Computed values

## planar-constrained hexagonal h-AlN with 16.7% of the cations replaced by Lu, film constrained in plane to the (0001) net of the wurtzite phase, equibiaxial strain -1%, alloy modeled by one Al40Lu8N48 SQS
r²SCAN+rVV10 results
remark: not checked against measurements
unit-cell parameter a: 3.175 Å
lattice constant c: 4.628 Å

## gas-phase dissociative electron attachment e⁻ + n-C4H10 → nPr⁻ + CH3, parent molecule: butane
PBE0-D3(BJ)//ωB97X-D3(BJ) results
remark: not checked against measurements
0 K thermochemical threshold energy: 3.85 eV

## *CH3C(CH)C(CH2)CH2 → *CH3C(C)C(CH2)CH2 + *H over Ru(10-15)
r²SCAN+rVV10//rev-vdW-DF2 results
remark: not checked against measurements
ΔE of reaction with adsorbates at infinite separation: -0.74 eV

## ZnGaInO4 (space group P2/m), Zn–Zn complex (Zn_{Ga}–Zn_{Ga}), Ga and Zn ordered in rows, charge -1, spin 1/2, about Cs symmetry, nucleus: Zn with 4 O at 1.96 to 2.00 Å, 2.0 Å from the atom with the most spin
HSE results
zinc-67 nuclear quadrupole coupling constant (NQCC): 10.6 MHz
asymmetry of the EFG tensor: 0.18
atomic spin population (Voronoi partitioning): 0.002 electrons
net s-electron spin within the atom's projector augmented-wave sphere: -0.004 electrons
integrated p spin density inside the atomic PAW sphere: -0.006 electrons
integrated d spin density inside the atomic PAW sphere: 0.011 electrons

## amorphous Si3N4 surface with 4.3 F/nm² and 4.3 NH/nm², etch step (*N)3SiF + COF2(g) → (*N)2SiF2 + *N(COF) (COF2 breaking the Si-N back bond), Si site with initial bond lengths Si-F 1.58 Å and Si-N 1.73, 1.77, 1.80 Å, breaking the 1.77 Å bond, 1.16 nm² cell
HSE06-D3(BJ)//r²SCAN+rVV10 results
remark: r2SCAN+rVV10 missed its lab check on barriers; its edge-sharing tetrahedra may be unusually reactive; one patch of a glass that a learned potential made; one site of one small amorphous model; the surface is metastable, as it has a lower form
E_act (adsorbed reactants → TS): 1.26 eV
ΔE‡ measured from the separated reactants: 0.77 eV
ΔE‡_rev: 1.97 eV
overall Ea (max. rise from any state to a later state): 1.26 eV

## gas-phase reaction [VPh4]2 → 2 VPh4
r²SCAN-D4//PBE0-D3(BJ) results
remark: not checked against measurements; a ground state's spin is unsure; the dimer is a loose pair
dissociation enthalpy (T = 298 K): 58.1 kJ mol⁻¹

## Al(N(CH3)2)2(EtCp) adsorbed on Al-terminated RuAl(100)
RPBE//rev-vdW-DF2 results
remark: the same calculation in rev-vdW-DF2 missed its lab check
adsorption energy (negative values indicate binding): -0.96 eV
formation energy taking Al(s), CH4(g), NH3(g) and H2(g) as the reference states: 11.52 eV

## wurtzite AlN with Lu on 33.3% of the cation sites, (0001) film at -1% biaxial strain, one quasi-random Al32Lu16N48 cell, single domain
GGA-PBEsol results
remark: not checked against measurements
piezoelectric stress coefficient e33: 1.94 C/m2
piezoelectric stress coefficient e31: -0.74 C/m2
piezoelectric stress coefficient e15: -0.39 C/m2
thin-film piezoelectric stress constant e31,f (clamped): -1.83 C/m2